Computed values

compound; method; remark; (+2/0) transition level standard deviation over sites at the upper edge of the valence band [eV]; standard deviation among valence-band-edge sites of the +2/0 charge-state transition level referenced to the valence band maximum [eV]
self-trapped holes (a peroxide at charge +2) in amorphous In-Ga-Zn oxide (In:Ga:Zn = 1:4:1); HSE06 (relaxed in HSE06); "a learned potential made the glass; not checked against measurements, and a related check on crystals missed"; 0.23; 0.23